Simulation summary

Calculations on Sr2In6Sn in P-3m1 with HSE06 hybrid DFT (remark: doubtful) yield a DOS within ~0.2 eV of EF of 0.406 states/eV per atom.
With DFT (PBEsol), we obtain for Ti₂VSn in Cmcm a DOS within ~0.2 eV of EF of 1.019 states/eV per atom.
With r2SCAN meta-GGA, we obtain for Co₅Cu₃ in R3̄m (+1.5% biaxial strain parallel to (0001)) a DOS within ~0.2 eV of EF of 0.707 states/eV per atom, a degree of spin polarisation around EF of -59.42 % and a highest spin moment of any atom of 1.921 Bohr magnetons.
With mBEEF, we obtain for MoRu in Pm3̄m a DOS within ~0.2 eV of EF of 1.301 states/eV per atom, a ⟨vF⟩ of 4.727 10⁵ m/s, a degree of spin polarisation around EF of 23.69 % and a highest spin moment of any atom of 0.572 Bohr magnetons.
With HSE06 hybrid DFT, we obtain for Mo3Ru3Ga2 in R3m (+1% biaxial strain in the (0001) plane) a DOS within ~0.2 eV of EF of 0.148 states/eV per atom, a strain-induced change in total energy of 4.034 meV/atom and an average in-plane normal stress (+ tensile, − compressive) of 4.465 GPa.
Calculations on Fe7Al in Fm-3m (on the lattice of Ni7Al) with PBEsol+SOC (remark: doubtful) yield a DOS within ~0.2 eV of EF of 1.308 states/eV per atom, a highest spin moment of any atom of 2.160 Bohr magnetons and a maximum absolute m_orb over all atomic sites of 0.059 Bohr magnetons.
With rVV10, we obtain for SnTe₃ in P4/nmm (initial space group P4/nmm) a DOS within ~0.2 eV of EF of 0.507 states/eV per atom.
Calculations on Hf₄TiMo in Amm2 (pressurized to 2 GPa) with r2SCAN meta-GGA yield a DOS within ~0.2 eV of EF of 1.050 states/eV per atom.
Calculations on PdGe in Cmcm with LAK yield a DOS within ~0.2 eV of EF of 0.403 states/eV per atom.
Calculations on Hf2NbTe6 in C2/m with vdW-DF yield a DOS within ~0.2 eV of EF of 0.508 states/eV per atom.
With r2SCAN meta-GGA, we obtain for Ru3Mo4 in I4/mmm a DOS within ~0.2 eV of EF of 1.167 states/eV per atom.
With HSE06 hybrid DFT, we obtain for In₂Hf₃N₄ in P3̄m1 a DOS within ~0.2 eV of EF of 0.151 states/eV per atom.
With r2SCAN meta-GGA, we obtain for Mn₅Ru in Amm2 a DOS within ~0.2 eV of EF of 1.197 states/eV per atom.
Calculations on SrTlO₃ in Pm3̄m (cell parameters taken from BaTlO₃) with SCAN yield a DOS within ~0.2 eV of EF of 0.269 states/eV per atom.
With r²SCAN+rVV10+SOC, we obtain for 1T-NbS2 in P-3m1 (at 2 GPa) a DOS within ~0.2 eV of EF of 0.584 states/eV per atom and a ⟨vF⟩ of 4.615 10⁵ m/s.
With vdW-DF2, we obtain for Sc₂ZnSb₄ in P4̄m2 (+0.8% biaxial strain parallel to (001)) (remark: doubtful: the k-mesh, or the interpolation on it, may be too coarse) a DOS within ~0.2 eV of EF of 0.414 states/eV per atom.
With v2-sregTM, we obtain for Sc₂Pt₆B in Fm3̄m (cell parameters taken from Sc₂Ni₆B) a DOS within ~0.2 eV of EF of 0.928 states/eV per atom.
With r²SCAN+D3(BJ), we obtain for Sn3TeS3Se2 in P3m1 a DOS within ~0.2 eV of EF of 0.137 states/eV per atom.
With DFT (PBEsol), we obtain for Pb₃Hg₂Te₅ in R3̄m a DOS within ~0.2 eV of EF of 0.242 states/eV per atom.
Calculations on Zr₄RuNi in P4/mmm with WC yield a DOS within ~0.2 eV of EF of 0.959 states/eV per atom.
With r2SCAN meta-GGA, we obtain for Gd₂MnIr₄As₃ in P4̄m2 a DOS within ~0.2 eV of EF of 0.433 states/eV per atom, a degree of spin polarisation around EF of -20.68 %, an isotropic shear modulus μ (Hill approximation) of 63.13 GPa, an aggregate Young's modulus Y (VRH) of 168.5 GPa, a C11 of 245.9 GPa and a C12 of 127.4 GPa.
Calculations on InAl₂BP₄ in Imm2 with DFT (PBEsol) yield a DOS within ~0.2 eV of EF of 0.482 states/eV per atom.
Calculations on hcp Cu in P6₃/mmc (ε_biax = +4.5% in the (0001) plane, all other strains zero) with WC yield a DOS within ~0.2 eV of EF of 0.339 states/eV per atom and a ⟨vF⟩ of 9.383 10⁵ m/s.
With r2SCAN meta-GGA, we obtain for SrIrNi in Imma (+0.8% [100] uniaxial strain) a DOS within ~0.2 eV of EF of 0.701 states/eV per atom, a strain-induced change in total energy of 0.616 meV/atom and a uniaxial stress (tension positive) of 1.036 GPa.
Calculations on Nb₂Rh in Fmmm with rev-vdW-DF2 yield a DOS within ~0.2 eV of EF of 1.003 states/eV per atom, a ⟨vF⟩ of 4.357 10⁵ m/s, an isotropic shear modulus μ (Hill approximation) of 56.84 GPa, an aggregate Young's modulus Y (VRH) of 156.2 GPa, a νH of 0.374 and a longitudinal wave velocity of the polycrystalline aggregate of 5.423 km/s.
Calculations on MgCd₃Ga₅ in Fmm2 with vdW-DF-cx yield a DOS within ~0.2 eV of EF of 0.363 states/eV per atom.
Calculations on NbRu₄Al₃ in Cmmm with DFT (PBEsol) yield a DOS within ~0.2 eV of EF of 0.474 states/eV per atom, an isotropic shear modulus μ (Hill approximation) of 116.7 GPa, an aggregate Young's modulus Y (VRH) of 299.9 GPa, a νH of 0.285, a longitudinal wave velocity of the polycrystalline aggregate of 6.669 km/s and a speed of sound (shear waves, polycrystal) of 3.659 km/s.
Calculations on Mg4HgTe5 in R-3m (at 4 GPa) with HSE06 hybrid DFT yield a DOS within ~0.2 eV of EF of 0.102 states/eV per atom.
Calculations on VZnCd₂Ga₃ in C2/m with HSE06 hybrid DFT yield a DOS within ~0.2 eV of EF of 0.251 states/eV per atom.
With r2SCAN meta-GGA, we obtain for Lu₄Sb₃Se in Pmm2 a DOS within ~0.2 eV of EF of 0.308 states/eV per atom.
With r2SCAN meta-GGA, we obtain for a sheet of AmOBr (+1.5% biaxial strain in its plane) (remark: doubtful) a DOS within ~0.2 eV of EF of 0.464 states/eV per atom and a degree of spin polarisation around EF of 100 %.
Calculations on Cr₃Pd in Pm3̄n with TM yield a DOS within ~0.2 eV of EF of 1.441 states/eV per atom.